## monoclinic Ga2B4GeP5 (space group Cm), intermediate pair configuration
GGA-PBEsol results
shortest distance between the two Ge atoms: 4.125 Å